Simulation summary

We ran PBE+D3 on the (11$\bar{2}$0) facet of Zn$_2$SSe (space group #156) (film 5.8 angstroms in thickness) and found that its valence band maximum below the vacuum level is 6.0 eV. In the lab, HfC (Fm-3m) shows a work function of 3.4 eV. We ran DFT (LDA) on the (001) facet of rock-salt hafnium carbide (space group #225) (film 4.6 angstroms in thickness) and found that its work function is 3.3 eV.